Calculated properties

At the DFT (r2SCAN) level, Sr3Pt4Ge2 (C2/m) shows an unscreened Drude plasma frequency ħω_p of 3.20 eV, a minimum unscreened ħω_p over polarizations of 1.43 eV, a first (lowest) plasmon energy of 12.19 eV, a solar absorptance of an opaque sample of 49 %, a fraction of daylight transmitted by a 10-nm-thick film of 38 % and a hyperbolic bandwidth of 0.14 eV.
At the DFT (r2SCAN) level, Mn2Fe4GeSi (P-4m2) shows an unscreened Drude plasma frequency ħω_p of 4.98 eV, a minimum unscreened ħω_p over polarizations of 4.70 eV, a first (lowest) plasmon energy of 19.35 eV, a −ε′/ε″ (633 nm) of 0.01, a solar absorptance of an opaque sample of 42 % and a fraction of daylight transmitted by a 10-nm-thick film of 25 %.
According to DFT (r2SCAN), Ba2MgAu4Ge3 (P-4m2, tetragonal) has an unscreened Drude plasma frequency ħω_p of 4.04 eV, a minimum unscreened ħω_p over polarizations of 3.41 eV, a first (lowest) plasmon energy of 11.52 eV, a solar absorptance of an opaque sample of 43 %, a fraction of daylight transmitted by a 10-nm-thick film of 25 % and a hyperbolic bandwidth of 0.00 eV.
According to DFT (r2SCAN), Ag7Au5 (C2/m, monoclinic) has an unscreened Drude plasma frequency ħω_p of 7.65 eV, a minimum unscreened ħω_p over polarizations of 7.42 eV, a −ε′/ε″ (633 nm) of 6.3, a solar absorptance of an opaque sample of 15 %, a fraction of daylight transmitted by a 10-nm-thick film of 59 % and a hyperbolic bandwidth of 0.00 eV.